First-principles data

When Fe2 Mn1 Zn6 in C2/m, No. 12 is calculated with DFT (r2SCAN), the states at the Fermi level is 0.32 per eV per atom. We ran DFT (r2SCAN) on Bi3 In1 Zr5 in P6₃/mcm, No. 193 and found that its states at the Fermi level is 0.41 per eV per atom. When Au4 Mg1 Sc2 Y1 in R3̄m, No. 166 is calculated with DFT (r2SCAN), the states at the Fermi level is 0.45 per eV per atom. We ran DFT (r2SCAN) on Ag1 La8 Zn2 in C2/m, No. 12 and found that its states at the Fermi level is 0.87 per eV per atom. When Bi3 Ca1 in P1̄, No. 2 is calculated with r2SCAN+rVV10, the states at the Fermi level is 0.29 per eV per atom. We ran DFT (r2SCAN) on Cu1 Ga1 Sn1 in R3̄m, No. 166 and found that its states at the Fermi level is 0.33 per eV per atom. When Ag2 Ca6 Pd1 in Immm, No. 71 is calculated with DFT (r2SCAN), the states at the Fermi level is 0.62 per eV per atom. When Ba1 Cu9 Ge4 in I4/mcm, No. 140 is calculated with DFT (r2SCAN), the states at the Fermi level is 0.18 per eV per atom.